r²SCAN+SOC run on cubic BaHfS3 finished: SOC-induced split-off energy of the valence band = 0.046 eV, valence-band spin splitting Δv = 0.00 meV, valence-band spin-splitting coefficient α = 0.00 eV Å, CB split-off energy = 0.22 eV, conduction-band spin splitting = 0.00 meV
r²SCAN+SOC run on cubic TiTcFeSb in F-43m finished: SOC-induced split-off energy of the valence band = 0.006 eV, valence-band spin splitting Δv = 0.00 meV, conduction-band spin splitting = 0.00 meV
r²SCAN+SOC run on LiBeSb in P63mc finished: SOC-induced split-off energy of the valence band = 0.72 eV, valence-band spin splitting Δv = 17 meV, valence-band spin-splitting coefficient α = 0.40 eV Å, conduction-band spin splitting = 0.00 meV, conduction-band spin-splitting coefficient α = 0.12 eV Å
r²SCAN+SOC run on orthorhombic CaMg2Se3 in Immm finished: SOC-induced split-off energy of the valence band = 0.39 eV, valence-band spin splitting Δv = 0.00 meV, valence-band spin-splitting coefficient α = 0.00 eV Å, conduction-band spin splitting = 0.00 meV, conduction-band spin-splitting coefficient α = 0.00 eV Å
r²SCAN+SOC run on cubic perovskite SrGeO3 finished: SOC-induced split-off energy of the valence band = 0.019 eV, valence-band spin splitting Δv = 0.00 meV, valence-band spin-splitting coefficient α = 0.00 eV Å, conduction-band spin splitting = 0.00 meV, conduction-band spin-splitting coefficient α = 0.00 eV Å
r²SCAN+SOC run on monoclinic K2Hg2Te2S in C2/m finished: SOC-induced split-off energy of the valence band = 0.47 eV, valence-band spin splitting Δv = 0.00 meV, valence-band spin-splitting coefficient α = 0.00 eV Å, conduction-band spin splitting = 0.00 meV, conduction-band spin-splitting coefficient α = 0.00 eV Å
r²SCAN+SOC run on CdGa2TeSe3 in P1 finished: SOC-induced split-off energy of the valence band = 0.52 eV, valence-band spin splitting Δv = 0.00 meV, valence-band spin-splitting coefficient α = 0.09 eV Å, conduction-band spin splitting = 0.00 meV, conduction-band spin-splitting coefficient α = 0.18 eV Å
r²SCAN+SOC run on cubic Cs2ThUS6 in Fm-3m finished: SOC-induced split-off energy of the valence band = 0.045 eV, valence-band spin splitting Δv = 0.00 meV, valence-band spin-splitting coefficient α = 0.00 eV Å, conduction-band spin splitting = 0.00 meV, conduction-band spin-splitting coefficient α = 0.00 eV Å
r²SCAN+SOC run on trigonal RaMg2As2 in P-3m1 finished: SOC-induced split-off energy of the valence band = 0.34 eV, valence-band spin splitting Δv = 0.00 meV, valence-band spin-splitting coefficient α = 0.00 eV Å, conduction-band spin splitting = 0.00 meV, conduction-band spin-splitting coefficient α = 0.00 eV Å
r²SCAN+SOC run on rock-salt SrS in Fm-3m finished: SOC-induced split-off energy of the valence band = 0.10 eV, valence-band spin splitting Δv = 0.00 meV, valence-band spin-splitting coefficient α = 0.00 eV Å, conduction-band spin splitting = 0.00 meV, conduction-band spin-splitting coefficient α = 0.00 eV Å
r²SCAN+SOC run on cubic Fr2KGaCl6 in Fm-3m finished: SOC-induced split-off energy of the valence band = 0.066 eV, valence-band spin splitting Δv = 0.00 meV, valence-band spin-splitting coefficient α = 0.00 eV Å, conduction-band spin splitting = 0.00 meV, conduction-band spin-splitting coefficient α = 0.00 eV Å
r²SCAN+SOC run on monoclinic Sr2CaMgSe4 in P2/m finished: SOC-induced split-off energy of the valence band = 0.40 eV, valence-band spin splitting Δv = 0.00 meV, valence-band spin-splitting coefficient α = 0.00 eV Å, conduction-band spin splitting = 0.00 meV, conduction-band spin-splitting coefficient α = 0.00 eV Å
r²SCAN+SOC run on orthorhombic BaLaCuSeS2 in Cmcm finished: SOC-induced split-off energy of the valence band = 0.054 eV, valence-band spin splitting Δv = 0.00 meV, valence-band spin-splitting coefficient α = 0.00 eV Å, conduction-band spin splitting = 0.00 meV, conduction-band spin-splitting coefficient α = 0.00 eV Å
r²SCAN+SOC run on tetragonal CdZnGa4S8 in P-4 finished: SOC-induced split-off energy of the valence band = 0.076 eV, valence-band spin splitting Δv = 7 meV, valence-band spin-splitting coefficient α = 0.12 eV Å, conduction-band spin splitting = 0.00 meV
r²SCAN+SOC run on CaLaSbTe in R3m finished: SOC-induced split-off energy of the valence band = 0.62 eV, valence-band spin splitting Δv = 0.00 meV, conduction-band spin splitting = 0.00 meV, conduction-band spin-splitting coefficient α = 0.22 eV Å
r²SCAN+SOC run on cubic Ba2GaSbO6 in Fm-3m finished: SOC-induced split-off energy of the valence band = 0.018 eV, valence-band spin splitting Δv = 0.00 meV, valence-band spin-splitting coefficient α = 0.00 eV Å, conduction-band spin splitting = 0.00 meV, conduction-band spin-splitting coefficient α = 0.00 eV Å